Computed values

transition-state theory on CCSD(T)//PBE0-D3(BJ) predicts that the gas-phase reaction ZnCl(NHMe) → ZnHCl + HN=CH2 (remark: not checked against measurements) has a log10 of the HPL rate constant k∞ in s⁻¹ at 200 °C of -7.5, a log10 of the HPL rate constant k∞ in s⁻¹ at 300 °C of -3.9 and a log10 of the HPL rate constant k∞ in s⁻¹ at 400 °C of -1.4. transition-state theory on CCSD(T)//PBE0-D3(BJ) predicts that the gas-phase reaction SbH2(NH2) → SbH + NH3 (remark: not checked against measurements; the products need a change of spin) has a log10 of the HPL rate constant k∞ in s⁻¹ at 200 °C of -7.5, a log10 of the HPL rate constant k∞ in s⁻¹ at 300 °C of -3.9 and a log10 of the HPL rate constant k∞ in s⁻¹ at 400 °C of -1.3. transition-state theory on ωB97M-V//PBE0-D3(BJ) gives the gas-phase reaction SeHEt → SeH2 + C2H4 (remark: not checked against measurements) a log10 of the HPL rate constant k∞ in s⁻¹ at 200 °C of -16.7, a log10 of the HPL rate constant k∞ in s⁻¹ at 300 °C of -11.5 and a log10 of the HPL rate constant k∞ in s⁻¹ at 400 °C of -7.8. transition-state theory on PBE0-D3(BJ) predicts that the gas-phase reaction SiCl3(NiPr2) → SiCl3(NHiPr) + propene (remark: not checked against measurements) has a log10 of the HPL rate constant k∞ in s⁻¹ at 200 °C of -16.4, a log10 of the HPL rate constant k∞ in s⁻¹ at 300 °C of -11.1 and a log10 of the HPL rate constant k∞ in s⁻¹ at 400 °C of -7.4. transition-state theory on CCSD(T)//PBE0-D3(BJ) gives the gas-phase reaction Al(nBu)Cl2 → AlHCl2 + C4H8 (C4H8: 1-butene) (remark: not checked against measurements) a log10 of the HPL rate constant k∞ in s⁻¹ at 200 °C of -2.8, a log10 of the HPL rate constant k∞ in s⁻¹ at 300 °C of 0.0 and a log10 of the HPL rate constant k∞ in s⁻¹ at 400 °C of 2.0. transition-state theory on r2SCAN-D4//PBE0-D3(BJ) gives the gas-phase reaction Zn(tBu)2 → ZnH(tBu) + Me2C=CH2 (remark: not checked against measurements) a log10 of the HPL rate constant k∞ in s⁻¹ at 200 °C of -5.2, a log10 of the HPL rate constant k∞ in s⁻¹ at 300 °C of -1.9 and a log10 of the HPL rate constant k∞ in s⁻¹ at 400 °C of 0.5. transition-state theory on ωB97M(2)//PBE0-D3(BJ) gives the gas-phase reaction SiH3(NEt2) → SiH3(NHEt) + C2H4 (remark: not checked against measurements) a log10 of the HPL rate constant k∞ in s⁻¹ at 200 °C of -18.9, a log10 of the HPL rate constant k∞ in s⁻¹ at 300 °C of -13.2 and a log10 of the HPL rate constant k∞ in s⁻¹ at 400 °C of -9.2. transition-state theory on PBE0-D3(BJ) predicts that the gas-phase reaction Zr(NHMe)(NMe2)3 → ZrH(NMe2)3 + HN=CH2 (remark: not checked against measurements; the saddle lies below the separated products) has a log10 of the HPL rate constant k∞ in s⁻¹ at 200 °C of -8.0, a log10 of the HPL rate constant k∞ in s⁻¹ at 300 °C of -4.4 and a log10 of the HPL rate constant k∞ in s⁻¹ at 400 °C of -1.8. transition-state theory on r2SCAN-D4//PBE0-D3(BJ) predicts that the gas-phase reaction Ti(MeCp)(OiPr)3 → Ti(MeCp)(OH)(OiPr)2 + propene (remark: not checked against measurements) has a log10 of the HPL rate constant k∞ in s⁻¹ at 200 °C of -12.3, a log10 of the HPL rate constant k∞ in s⁻¹ at 300 °C of -7.8 and a log10 of the HPL rate constant k∞ in s⁻¹ at 400 °C of -4.7. transition-state theory on ωB97M-V//PBE0-D3(BJ) gives the gas-phase reaction In(OMe)3 → InH(OMe)2 + HCHO (remark: not checked against measurements) a log10 of the HPL rate constant k∞ in s⁻¹ at 200 °C of -2.3, a log10 of the HPL rate constant k∞ in s⁻¹ at 300 °C of 0.4 and a log10 of the HPL rate constant k∞ in s⁻¹ at 400 °C of 2.4. transition-state theory on ωB97M-V//PBE0-D3(BJ) gives the gas-phase reaction TiCl3(O2CH) → TiHCl3 + CO2 (remark: not checked against measurements) a log10 of the HPL rate constant k∞ in s⁻¹ at 200 °C of -3.5, a log10 of the HPL rate constant k∞ in s⁻¹ at 300 °C of -0.6 and a log10 of the HPL rate constant k∞ in s⁻¹ at 400 °C of 1.5. transition-state theory on r2SCAN-D4//PBE0-D3(BJ) predicts that the gas-phase reaction HfCp(OiPr)3 → HfCpH(OiPr)2 + Me2CO (remark: not checked against measurements; the saddle lies below the separated products) has a log10 of the HPL rate constant k∞ in s⁻¹ at 200 °C of -8.3, a log10 of the HPL rate constant k∞ in s⁻¹ at 300 °C of -4.4 and a log10 of the HPL rate constant k∞ in s⁻¹ at 400 °C of -1.7.